First-principles data

We ran r²SCAN on ordered PbGe0.25Sn0.75 [Amm2, No. 38] (-1.6% biaxial strain parallel to (010)) and found that its maximum first-shell bond length around lead is 2.980 Å and its strain perpendicular to the (010) plane is 1.209 %.

We ran r2SCAN+rVV10 on SnPb2O4 [P1, No. 1] (+3% biaxial strain parallel to (001)) and found that its maximum first-shell bond length around lead is 2.271 Å and its strain perpendicular to the (001) plane is -2.667 %.

We ran r²SCAN on SrPbHf2O6 [Imm2] (+2% uniaxial strain along [001]) and found that its maximum first-shell bond length around lead is 2.797 Å and its average Poisson strain is -0.547 %.

When BaPb2F6 [Immm] is calculated with r²SCAN, the maximum first-shell bond length around lead is 2.588 Å.

We ran HSE06 on MgPb2SnSe4 [C2/m, No. 12] (at p = 3 GPa) and found that its maximum first-shell bond length around lead is 3.129 Å and its (V − V_0)/V_0 is -5.000 %.

We ran r²SCAN on Sn3PbSi2 [Imm2, No. 44] and found that its maximum first-shell bond length around lead is 2.855 Å.

When Pb2Cd2S3Te [Pm] (+1.5% uniaxial strain along [010]) is calculated with r²SCAN, the maximum first-shell bond length around lead is 3.101 Å and the average Poisson strain is -0.459 %.

We ran r²SCAN on MgZnPbSnS4 [P2/m, No. 10] (uniaxial strain ∥ [010]: +2.4%) and found that its maximum first-shell bond length around lead is 2.949 Å and its average Poisson strain is -0.772 %.

We ran r²SCAN on PbO [Imm2] (+1.6% biaxial strain in the (001) plane) (remark: doubtful: two programs disagree under PBEsol) and found that its maximum first-shell bond length around lead is 2.715 Å.

We ran r2SCAN+rVV10 on Sn2Pb2S2TeSe [Pm] (-1.2% uniaxial strain along [100]) and found that its maximum first-shell bond length around lead is 3.638 Å and its average Poisson strain is 0.359 %.

When cotunnite-type PbBr2 [Pnma, No. 62] (at p = 2 GPa) is calculated with r²SCAN, the maximum first-shell bond length around lead is 3.214 Å and the (V − V_0)/V_0 is -7.206 %.

When ordered PbS0.25Te0.75 [C2/m, No. 12] (uniaxial strain ∥ [010]: +1.5%) is calculated with r²SCAN, the maximum first-shell bond length around lead is 3.274 Å and the average Poisson strain is -0.471 %.